Calculations on Sb-doped Al(111) (one substitutional dopant, site 4.7 Å below the surface) with rev-vdW-DF2 (remark: this method missed its lab check on pure metals) yield a substitution energy of Sb for Al (Sb referenced to gas-phase SbH3 minus 3/2 H2, Al to solid Al) of -0.46 eV.
With RPBE on rescaled rev-vdW-DF2 geometries, we obtain for the C54-TiSi2(111) slab with one Ag atom substituted at the Ti site 1.8 Å below its Si-terminated surface (axes a < b < c, Ag relaxes off the site) (remark: the same calculation in rev-vdW-DF2 missed its lab check on pure metals; the clean surface is partly reconstructed) an E_sub (Ag replacing Ti, solid Ag and Ti as references) of 2.23 eV and a solute segregation energy (zero at the corresponding site 4.7 Å deep, negative where this site is more stable) of -1.18 eV.
With RPBE on rescaled rev-vdW-DF2 geometries, we obtain for Si-terminated NbSi2(10-12) with one Nb atom 3.3 Å below the surface replaced by Cl (Cl relaxes off the site) (remark: the same calculation in rev-vdW-DF2 missed its lab check on pure metals; a host atom moved far off its site; metastable, as a structure with a displaced host atom lies lower) a reaction energy for substituting Cl for Nb, consuming HCl(g) and yielding ½ H2(g) and Nb(s) of 5.69 eV and a solute segregation energy (zero at the corresponding site 4.1 Å deep, negative where this site is more stable) of -0.43 eV.
With RPBE on r2SCAN geometries, we obtain for Mo on Ta's site in amorphous Ir45Ta55 (mean over sites) (remark: not checked against measurements; a learned potential made the glass; only 2 sites gave a value) a formation energy of the substitutional atom, bulk Mo and Ta references of 0.17 eV.
With r2SCAN+rVV10 on rescaled rev-vdW-DF2 geometries, we obtain for Si-terminated TaSi2(10-12) with one Ta atom 4.2 Å below the surface replaced by Sn (remark: the same calculation in rev-vdW-DF2 missed its lab check on pure metals; metastable, as a structure with a displaced host atom lies lower) an E_sub (Sn replacing Ta, solid α-Sn and solid Ta references) of 5.23 eV.
Calculations on Mo in place of one Si atom 3.2 Å below the Si-terminated Mo3Si(110) surface with r2SCAN+rVV10 on rescaled rev-vdW-DF2 geometries (remark: the same calculation in rev-vdW-DF2 missed its lab check on pure metals) yield an E_sub (Mo replacing Si, solid Mo and Si as references) of 2.34 eV.
Calculations on C-doped Pd(111) (one substitutional dopant, site 4.5 Å below the surface) (C relaxes off the site) with RPBE on rescaled rev-vdW-DF2 geometries (remark: the same calculation in rev-vdW-DF2 missed its lab check on pure metals) yield a reaction energy for C substitution on the Pd site, consuming CH4(g) and producing 2 H2(g) and Pd(s) of 2.73 eV.
With RPBE on rescaled rev-vdW-DF2 geometries, we obtain for the Ag_Rh substitutional defect 3.3 Å beneath the Si-terminated MnP-type RhSi(011) surface (axes b < a < c) (remark: the same calculation in rev-vdW-DF2 missed its lab check on pure metals) an E_sub (Ag replacing Rh, solid Ag and Rh as references) of 2.13 eV.
Calculations on Ni/Si-terminated NiSi(111) with one Ni atom 0.5 Å below the surface replaced by Ti (axes b < a < c, Ti relaxes off the site) with rev-vdW-DF2 (remark: this method missed its lab check on pure metals; a host atom moved far off its site; metastable, as a structure with a displaced host atom lies lower) yield a formation energy of substitutional Ti on the Ni site, referenced to solid Ti and ferromagnetic solid Ni of 0.26 eV and a solute segregation energy (zero at the corresponding site 4.0 Å deep, negative where this site is more stable) of -0.86 eV.
Calculations on B in place of one Mo atom in the top plane of the Mo(111) surface with RPBE on rescaled rev-vdW-DF2 geometries (remark: the same calculation in rev-vdW-DF2 missed its lab check on pure metals) yield a substitution energy of B for Mo (B referenced to gas-phase BH3 minus 3/2 H2, Mo to solid Mo) of -0.94 eV and a solute segregation energy (zero at the corresponding site 5.2 Å deep, negative where this site is more stable) of -2.29 eV.
Calculations on B in place of one Ru atom 4.2 Å below the Ru(0001) surface with RPBE on rescaled rev-vdW-DF2 geometries (remark: the same calculation in rev-vdW-DF2 missed its lab check on pure metals) yield a substitution energy of B for Ru (B referenced to gas-phase BH3 minus 3/2 H2, Ru to solid Ru) of 1.13 eV.
Calculations on Al/Co-terminated CoAl(110) with one Al atom 2.1 Å below the surface replaced by As with RPBE on rescaled rev-vdW-DF2 geometries (remark: the same calculation in rev-vdW-DF2 missed its lab check on pure metals) yield a substitution energy of As for Al (As referenced to gas-phase AsH3 minus 3/2 H2, Al to solid Al) of 0.58 eV and a solute segregation energy (zero at the corresponding site 4.1 Å deep, negative where this site is more stable) of -0.43 eV.
With PBEsol on r2SCAN geometries, we obtain for Zr on Ta's site in amorphous Ta36Si14N50 (mean over sites) (remark: not checked against measurements; a learned potential made the glass; only 1 site gave a value) a formation energy of the substitutional atom, bulk Zr and Ta references of -0.54 eV.
Calculations on Sn-substituted IrSi(011) (Si-terminated, one Si → Sn, site depth 4.5 Å) (axes b < a < c) with RPBE on rescaled rev-vdW-DF2 geometries (remark: the same calculation in rev-vdW-DF2 missed its lab check on pure metals; a whole plane shifted sideways, so it may depend on the slab's size) yield an E_sub (Sn replacing Si, solid α-Sn and solid Si references) of 1.61 eV.
Calculations on Ti at an W site in a-W2C (mean over sites) with RPBE on r2SCAN geometries (remark: not checked against measurements; a learned potential made the glass) yield a formation energy of the substitutional atom, bulk Ti and W references of -1.57 eV.
With r2SCAN+rVV10 on rescaled rev-vdW-DF2 geometries, we obtain for Sn in place of one Al atom 1.1 Å below the Al-terminated Al3Ta(110) surface (remark: the same calculation in rev-vdW-DF2 missed its lab check on pure metals) an E_sub (Sn replacing Al, solid α-Sn and solid Al references) of 0.73 eV and a solute segregation energy (zero at the corresponding site 4.0 Å deep, negative where this site is more stable) of -0.70 eV.
With r2SCAN+rVV10 on rescaled rev-vdW-DF2 geometries, we obtain for substitutional Ta at a top-layer Al site of the Al/Ir-terminated IrAl(110) surface (remark: the same calculation in rev-vdW-DF2 missed its lab check on pure metals) an E_sub (Ta replacing Al, solid Ta and Al as references) of 0.77 eV and a solute segregation energy (zero at the corresponding site 4.4 Å deep, negative where this site is more stable) of -0.71 eV.
With r2SCAN+rVV10 on rescaled rev-vdW-DF2 geometries, we obtain for S in place of one Rh atom 1.8 Å below the Rh(100) surface (S relaxes off the site) (remark: the same calculation in rev-vdW-DF2 missed its lab check on pure metals; metastable, as the impurity lies over 1 eV lower away from the site) a S_Rh defect formation energy with chemical potentials from gas-phase H2S minus H2 for S and the elemental solid for Rh of 0.06 eV and a solute segregation energy (zero at the corresponding site 3.7 Å deep, negative where this site is more stable) of -1.20 eV.
With RPBE on rescaled rev-vdW-DF2 geometries, we obtain for a single P-for-Ti substitution 3.1 Å under the mixed Si–Ti termination of TiSi(210) (axes b < c < a, P relaxes off the site) (remark: the same calculation in rev-vdW-DF2 missed its lab check on pure metals; metastable, as a structure with a displaced host atom lies lower) a substitution energy of P for Ti (P referenced to gas-phase PH3 minus 3/2 H2, Ti to solid Ti) of 3.01 eV and a solute segregation energy (zero at the corresponding site 5.1 Å deep, negative where this site is more stable) of -0.58 eV.
With r2SCAN+rVV10 on rescaled rev-vdW-DF2 geometries, we obtain for Pt-substituted PtSi(011) (Si-terminated, one Si → Pt, site depth 5.1 Å) (axes b < a < c) (remark: the same calculation in rev-vdW-DF2 missed its lab check on pure metals) an E_sub (Pt replacing Si, solid Pt and Si as references) of 1.18 eV.
Calculations on Ti-doped W(100) (one substitutional dopant, site 1.5 Å below the surface) with BEEF-vdW on rescaled rev-vdW-DF2 geometries (remark: the same calculation in rev-vdW-DF2 missed its lab check on pure metals) yield an E_sub (Ti replacing W, solid Ti and W as references) of -0.44 eV and a solute segregation energy (zero at the corresponding site 4.6 Å deep, negative where this site is more stable) of -0.02 eV.
Calculations on F in place of one Si atom in the top plane of the Si-terminated tetragonal WSi2(112) surface (F relaxes off the site) with rev-vdW-DF2 (remark: this method missed its lab check on pure metals) yield a reaction energy for substituting F for Si, consuming HF(g) and yielding ½ H2(g) and Si(s) of -0.21 eV and a solute segregation energy (zero at the corresponding site 4.4 Å deep, negative where this site is more stable) of -3.54 eV.
With r2SCAN+rVV10 on rescaled rev-vdW-DF2 geometries, we obtain for In-substituted CoSi2(111) (Si-terminated, one Si → In, site depth 6.1 Å) (remark: the same calculation in rev-vdW-DF2 missed its lab check on pure metals; the thin clean slab is slightly more stable with its upper planes slid) a substitution energy of In for Si (In referenced to gas-phase InH3 minus 3/2 H2, Si to solid Si) of 0.08 eV.
With r²SCAN, we obtain for Rh on W's site in amorphous Ta40W35Si25 (mean over sites) (remark: not checked against measurements; a learned potential made the glass; only 2 sites gave a value) a formation energy of the substitutional atom, bulk Rh and W references of -1.16 eV.
Calculations on Ge-doped Ir(111) (one substitutional dopant, site 2.2 Å below the surface) with r2SCAN+rVV10 on rescaled rev-vdW-DF2 geometries (remark: the same calculation in rev-vdW-DF2 missed its lab check on pure metals) yield an E_sub (Ge replacing Ir, solid Ge and Ir as references) of 0.14 eV and a solute segregation energy (zero at the corresponding site 4.4 Å deep, negative where this site is more stable) of -0.39 eV.
With BEEF-vdW on rescaled rev-vdW-DF2 geometries, we obtain for Hf in place of one Sc atom 2.6 Å below the Al/Sc-terminated Al3Sc(111) surface (remark: the same calculation in rev-vdW-DF2 missed its lab check on pure metals) an E_sub (Hf replacing Sc, solid Hf and Sc as references) of 0.13 eV and a solute segregation energy (zero at the corresponding site 4.9 Å deep, negative where this site is more stable) of -0.01 eV.
Calculations on Cl substituting for one Si atom at a depth of 2.3 Å in Mo/Si-terminated tetragonal MoSi2(110) with BEEF-vdW on rescaled rev-vdW-DF2 geometries (remark: the same calculation in rev-vdW-DF2 missed its lab check on pure metals) yield a reaction energy for substituting Cl for Si, consuming HCl(g) and yielding ½ H2(g) and Si(s) of 3.98 eV and a solute segregation energy (zero at the corresponding site 4.5 Å deep, negative where this site is more stable) of -0.26 eV.
Calculations on substitutional Ga on the Si site 3.5 Å below the Ni-terminated δ-Ni2Si(100) surface (axes b < a < c) with rev-vdW-DF2 (remark: this method missed its lab check on pure metals; the clean slab may be magnetic) yield a substitution energy of Ga for Si (Ga referenced to gas-phase GaH3 minus 3/2 H2, Si to solid Si) of -0.91 eV.
Calculations on Cu at an Ni site in a-Ni55W45 (mean over sites) with r²SCAN (remark: not checked against measurements; a learned potential made the glass) yield a formation energy of the substitutional atom, bulk Cu and Ni references of 0.51 eV.
Calculations on P in place of one Pt atom in the top plane of the Pt(111) surface (P relaxes off the site) with r2SCAN+rVV10 on rescaled rev-vdW-DF2 geometries (remark: the same calculation in rev-vdW-DF2 missed its lab check on pure metals) yield a substitution energy of P for Pt (P referenced to gas-phase PH3 minus 3/2 H2, Pt to solid Pt) of -0.98 eV and a solute segregation energy (zero at the corresponding site 4.6 Å deep, negative where this site is more stable) of -0.69 eV.
With r2SCAN+rVV10 on rescaled rev-vdW-DF2 geometries, we obtain for Ga in place of one Cu atom in the top plane of the Cu(111) surface (remark: the same calculation in rev-vdW-DF2 missed its lab check on pure metals) a substitution energy of Ga for Cu (Ga referenced to gas-phase GaH3 minus 3/2 H2, Cu to solid Cu) of -2.42 eV and a solute segregation energy (zero at the corresponding site 4.1 Å deep, negative where this site is more stable) of -0.46 eV.
Calculations on As in place of one Si atom 5.1 Å below the Si/Ti-terminated Ti5Si3(0001) surface with r2SCAN+rVV10 on rescaled rev-vdW-DF2 geometries (remark: the same calculation in rev-vdW-DF2 missed its lab check on pure metals; the slab may have a lower magnetic state) yield a substitution energy of As for Si (As referenced to gas-phase AsH3 minus 3/2 H2, Si to solid Si) of -1.18 eV.